Simulation summary

Compound & Case & Functional & Remark & Result \\
\hline
ZrCp(NMe2)3 adsorbed on Ru(0001), with a quarter layer of O in hcp hollows (2×2) & associative (non-dissociative) adsorption at 0.99 nm⁻² & rev-vdW-DF2 & not checked against measurements & adsorption energy, negative when adsorption is favourable -1.88 eV \\
Ni(iPr-amd)2 adsorbed on Al/Ni-terminated NiAl(110) precovered with 7.3 CH3 per nm² & 1.64 nm² cell, iPr-amd: N,N'-diisopropylacetamidinate & r2SCAN+rVV10//rev-vdW-DF2 & the same calculation in rev-vdW-DF2 missed its lab check on clean surfaces & surface binding energy of the adsorbate, E$_{b}$ (negative if bound) -1.23 eV \\
MeOH adsorbed on bare α-quartz SiO2(0001), closed by siloxane bridges & associative (non-dissociative) adsorption at 0.70 nm⁻² & HSE06-D3//r2SCAN+rVV10 & not checked against measurements & adsorption energy, negative when adsorption is favourable -0.27 eV \\
NMe3 adsorbed on TiN(111), with a full layer of O in the places of the next N, and H on one O in three & associative (non-dissociative) adsorption at 1.08 nm⁻² & rev-vdW-DF2 & not checked against measurements; an idealized termination & adsorption energy, negative when adsorption is favourable -1.10 eV \\
atomic H adsorbed on bare InP(110) & coverage 0.68 per nm² & ωB97M-V//r2SCAN+rVV10 & the same calculation in r2SCAN+rVV10 missed its lab check & adsorption energy, negative when adsorption is favourable -1.99 eV; E$_{ads}$ (vs. ½ H$_{2}$) 0.36 eV \\
ZrCp(NMe2)3 adsorbed on 4H-SiC(0001), with one OH on each top Si atom & coverage 1.02 per nm², intact & r2SCAN+rVV10 & not checked against measurements; an idealized termination & adsorption energy, negative when adsorption is favourable -0.83 eV \\
Al2Me6 adsorbed on hydroxylated α-Al2O3(0001), with 15.3 bridging OH per nm² & associative (non-dissociative) adsorption at 0.73 nm⁻² & rev-vdW-DF2//r2SCAN+rVV10 & not checked against measurements; partly dissociated, with a bond stretched by over 18% & adsorption energy, negative when adsorption is favourable -1.23 eV \\
CH$_{2}$CCH$_{2}$ adsorbed on the Al/Rh-terminated RhAl(110) surface & - & optB88-vdW//rev-vdW-DF2 & the same calculation in rev-vdW-DF2 missed its lab check & surface binding energy of the adsorbate, E$_{b}$ (negative if bound) -1.57 eV; formation energy with CH$_{4}$(g) and H$_{2}$(g) as reference states 3.07 eV \\
aniline adsorbed on hydroxylated hexagonal La2O3(0001), with 10.0 OH per nm² & associative (non-dissociative) adsorption at 0.83 nm⁻² & HSE06-D3//r2SCAN+rVV10 & not checked against measurements; one of several forms of this termination; the surface is metastable, as it has a lower form; a bond of the surface opens & adsorption energy, negative when adsorption is favourable -1.30 eV \\
AlHMe2 adsorbed on bare CoSi2(111), ending in a Si-Co-Si trilayer & associative (non-dissociative) adsorption at 0.91 nm⁻² & r2SCAN+rVV10 & not checked against measurements; counts from the monomer, though the vapour can be largely dimers; at best metastable, as a reacted form is lower in r2SCAN+rVV10 & adsorption energy, negative when adsorption is favourable -0.31 eV \\
SiHCl$_{3}$ adsorbed on an amorphous Si$_{3}$N$_{4}$ surface carrying 4.3 NH$_{2}$ and 4.3 NH groups per nm² & associative (non-dissociative) adsorption at 0.86 nm⁻² & r2SCAN+rVV10 & not checked against measurements; one small patch, and a learned potential made the glass; the surface is metastable, as it has a lower form & adsorption energy, negative when adsorption is favourable -0.78 eV \\
MoO2Br adsorbed on Mo(110) & - & RPBE//rev-vdW-DF2 & the same calculation in rev-vdW-DF2 missed its lab check; some starts fell apart, so it may be short-lived & surface binding energy of the adsorbate, E$_{b}$ (negative if bound) -3.86 eV; formation energy referenced to solid Mo and gas-phase HBr, H$_{2}$O and H$_{2}$ -2.63 eV \\
GaMe3 adsorbed on hydroxylated monoclinic ZrO2(-111), with 4.5 bridging OH per nm² & associative (non-dissociative) adsorption at 0.75 nm⁻² & rev-vdW-DF2//r2SCAN+rVV10 & not checked against measurements; a bond of the surface opens & adsorption energy, negative when adsorption is favourable -1.05 eV \\
adsorbed XeF$_{2}$ on an unsupported MoS$_{2}$ monolayer & associative (non-dissociative) adsorption at 0.72 nm⁻² & HSE06-D3//r2SCAN+rVV10 & not checked against measurements & adsorption energy, negative when adsorption is favourable -0.36 eV \\
SiH$_{3}$OCH$_{3}$ adsorbed on the (10$\bar{1}$2) facet of NbSi$_{2}$ with Si as the terminating layer & - & r2SCAN+rVV10//rev-vdW-DF2 & the same calculation in rev-vdW-DF2 missed its lab check; some starts fell apart, so it may be short-lived & surface binding energy of the adsorbate, E$_{b}$ (negative if bound) -1.27 eV; formation energy referenced to gas-phase CH$_{4}$, H$_{2}$O, SiH$_{4}$ and H$_{2}$ -0.71 eV \\
HNEtMe adsorbed on Si0.5Ge0.5(100)-(2×1), with one H on each dimer atom & associative (non-dissociative) adsorption at 0.82 nm⁻² & HSE06-D3//r2SCAN+rVV10 & not checked against measurements; one random arrangement of the alloy & adsorption energy, negative when adsorption is favourable -0.41 eV \\